{"compound": "cubic copper", "space_group": "Fm-3m, no. 225", "system": "random substitution of copper by arsenic, 2.9 defects per 100 lattice sites", "method": "PBEsol", "d_min(As–As) [Å]": 2.89, "smallest separation between any arsenic atom and its nearest copper neighbour [Å]": 2.43, "d_min(Cu–Cu) [Å]": 2.44}